Calculations on PmBr$_{2}$Cl in Cmcm with hybrid DFT (HSE06) (remark: 4f levels left out) yield a calculated electronic band gap of 4.1 eV. With hybrid DFT (HSE06), we obtain for ordered BaTe$_{0.5}$Se$_{0.5}$ in P4/mmm a calculated electronic band gap of 2.5 eV.